formula & system & functional & remark & result \\
\hline
a-InZnO (In:Zn = 1:1) & In atom (bonded to 6 O at 2.09 to 2.48 Å), defect-free, quenched sample 7 & r2SCAN with semicore states & such values missed their lab check, which had only other elements; a learned potential made the glass & indium-115 quadrupolar coupling C_Q 273 MHz \\
amorphous In-Ga-Zn oxide (In:Ga:Zn = 10:1:1) & In atom (bonded to 6 O; 3.60 Å from the defect) at an O vacancy (charge +2; the missing O was bonded to 4 In; nearest metals In at 2.3 Å, In at 2.5 Å, In at 2.5 Å, In at 3.1 Å and In at 3.6 Å) & r²SCAN & such values missed their lab check, which had only other elements; a learned potential made the glass & indium-115 quadrupolar coupling C_Q -190 MHz; η (EFG) 0.28 \\
a-InZnO (In:Zn = 1:5) & In atom (with a share of the trapped electrons; neighbours O at 2.05, 2.11 and 2.18 Å; nearest metal Zn at 2.73 Å; 1.8 Å from the defect) at an O vacancy (charge 0; the missing O was bonded to 1 In and 3 Zn; nearest metals Zn at 1.7 Å, In at 1.8 Å, Zn at 2.1 Å, Zn at 2.2 Å and Zn at 3.2 Å) & HSE06 on r2SCAN geometries & such values missed their lab check, which had only other elements; a learned potential made the glass; includes a lasting rearrangement of the glass & indium-115 quadrupolar coupling C_Q 288 MHz; η (EFG) 0.45 \\
a-InZnO (In:Zn = 2:1) & In atom (bonded to 5 O; 3.65 Å from the defect) at an O vacancy holding one H (charge -1; as H on metal; the missing O was bonded to 3 In and 1 Zn; nearest metals In at 1.9 Å, In at 2.1 Å, In at 2.6 Å, Zn at 2.7 Å and In at 2.9 Å) & HSE06 on r2SCAN geometries & such values missed their lab check, which had only other elements; a learned potential made the glass; it may ionize in a larger cell; metals trap two of the electrons, and in HSE06 such forms are almost never as stable as charge +1 & indium-115 quadrupolar coupling C_Q 208 MHz \\
In-Ga-Zn oxide (amorphous, 3:2:1 metal atomic ratio) & In atom (bonded to 5 O; 3.73 Å from the defect) at an O vacancy (charge +2; the missing O was bonded to 2 In, 1 Ga and 1 Zn; nearest metals In at 2.3 Å, In at 2.3 Å, Ga at 2.3 Å, Zn at 2.4 Å and Ga at 3.6 Å) & LAK on r2SCAN geometries & such values missed their lab check, which had only other elements; a learned potential made the glass; includes a lasting rearrangement of the glass & indium-115 quadrupolar coupling C_Q -262 MHz \\
In-Ga-Zn oxide (amorphous, 1:2:1 metal atomic ratio) & In atom (bonded to 5 O at 2.09 to 2.19 Å), defect-free, quenched sample 8 & r2SCAN with semicore states & such values missed their lab check, which had only other elements; a learned potential made the glass & indium-115 quadrupolar coupling C_Q 262 MHz \\
a-InZnO (In:Zn = 1:3) & In atom (bonded to 5 O at 2.09 to 2.31 Å), defect-free, quenched sample 6 & r2SCAN with semicore states & such values missed their lab check, which had only other elements; a learned potential made the glass & indium-115 quadrupolar coupling C_Q -194 MHz \\
amorphous In2O3 & In atom (bonded to 5 O; to 6 O without the defect; 2.56 Å from the defect) at an O vacancy holding one H (charge +1; as H on metal; the missing O was bonded to 4 In; nearest metals In at 2.3 Å, In at 2.4 Å, In at 2.5 Å, In at 2.6 Å and In at 3.5 Å) & HSE06 on r2SCAN geometries & such values missed their lab check, which had only other elements; a learned potential made the glass & indium-115 quadrupolar coupling C_Q -307 MHz \\